DFT results

## tetragonal AsIn2S(110) (P4/mmm, No. 123)
DFT-r2SCAN results
adsorption energy of intact H2O (r²SCAN): -0.37 eV

## Ni2N (P4/mmm), (110) surface
DFT-r2SCAN results
adsorption energy of intact H2O (r²SCAN): -0.57 eV

## HfTi3C4 (Pm-3m), (100) surface
DFT-r2SCAN results
adsorption energy of intact H2O (r²SCAN): -0.71 eV

## CaIn2Bi (P4/mmm), (111) surface
DFT-r2SCAN results
adsorption energy of intact H2O (r²SCAN): -0.77 eV

## hexagonal hafnium nitride (HfN) (P6_3/mmc, No. 194), (10-10) face
DFT-r2SCAN results
adsorption energy of intact H2O (r²SCAN): -0.87 eV

## monoclinic silver nickel manganese oxide (Ag2NiMnO4) (P2/c, No. 13), (12-1) face
DFT-r2SCAN results
adsorption energy of intact H2O (r²SCAN): -0.48 eV

## tetragonal CeAu4Zn2 intermetallic (I4/mmm, No. 139), (110) face
DFT-r2SCAN results
adsorption energy of intact H2O (r²SCAN): -0.92 eV

## cubic niobium cobalt germanide (Nb6Co16Ge7) (Fm-3m, No. 225), (110) face
DFT-r2SCAN results
adsorption energy of intact H2O (r²SCAN): -0.92 eV

## hexagonal HfTiAl intermetallic (P6_3/mmc, No. 194), (11-20) face
DFT-r2SCAN results
adsorption energy of intact H2O (r²SCAN): -0.89 eV

## auricupride (AuCu3), (111) face
DFT-r2SCAN results
adsorption energy of intact H2O (r²SCAN): -0.31 eV

## Zr3SnN (Cmcm), (130) surface
DFT-r2SCAN results
adsorption energy of intact H2O (r²SCAN): -0.95 eV

## orthorhombic iron cobalt boride (FeCo2B) (Pnma, No. 62), (110) face
DFT-r2SCAN results
adsorption energy of intact H2O (r²SCAN): -0.67 eV